DFT results

intermetallic Ti4Fe3Ir (space group P4/mmm); PET-OMat-S (machine-learned potential); V/N: 13.5 A^3/atom